Computed values

Task: estimate the r2SCAN result for W3Cr2 intermetallic [P4/mmm].
Answer: real part of the dielectric function at 633 nm 5.5 and imaginary part of the dielectric function at 633 nm 27

Q: What does r2SCAN give for RhPd6Zn5 intermetallic [Cmmm]?
A: The real part of the dielectric function at 633 nm is -8.4 and the imaginary part of the dielectric function at 633 nm is 20.